We ran PBEsol on MoZrN₂ in P-3m1 (+3% (11-20) biaxial strain, out-of-plane dimension fixed) and found that its near-Fermi-level density of states (DOS, window half-width ≈ 0.2 eV) is 0.324 states/eV per atom, its elastic strain energy is 44.15 meV/atom and its half-trace of the in-plane stress tensor (compression negative) is 20.35 GPa.

When CuCo in R-3m (-0.75% uniaxial deformation along [11-20]) is calculated with MS2, the net spin moment is 0.87 μ_B/atom.

We ran PBE on cubic K2TeCl6 in Fm-3m and found that its calculated direct band gap is 2.721 eV.

When Ru3Ir in P-3m1 (+1% biaxial strain in the (11-20) plane) is calculated with SCAN, the near-Fermi-level density of states (DOS, window half-width ≈ 0.2 eV) is 0.790 states/eV per atom.

When Mg2ZnN2 in I4/mmm is calculated with PBEsol, the atomic volume is 11.9 Å^3/atom.

We ran r2SCAN on SiGe in C2/c and found that its formation enthalpy is 0.19 eV/atom.

We ran PBEsol on GaInTe₃ in C2/m (remark: doubtful) and found that its near-Fermi-level density of states (DOS, window half-width ≈ 0.2 eV) is 0.200 states/eV per atom.

We ran LDA on layered MnLi₂O₃ (biaxial ε∥ = +3%, (001) plane) and found that its first-shell O bond distance (max.) is 2.161 Å and its strain component in the direction normal to (001) is -1.357 %.

When niobium disulphide in P6₃mc is calculated with PBE+D3(BJ), the density is 4.679 g/cm3, the average nearest-neighbor distance is 2.467 Å, the lattice constant a is 3.317 Å, the c-axis length is 11.70 Å and the average nearest-neighbor distance at the 6-coordinate Nb site is 2.467 Å. In experiments on NbS2 (rhombohedral, R3m), the density is 4.4 g/cm³ (298 K).

When Ru₂BaSrO₆ in Fm-3m is calculated with PBE, the calculated energy band gap is 0.00 eV.

We ran SevenNet-l3i5+D3(BJ) (machine-learned potential) on Al₃YO₆ in R3 and found that its B0 is 189 GPa.

We ran rSCAN on a nanosheet of Re₂SSe₃ and found that its calculated energy band gap is 0.00 eV.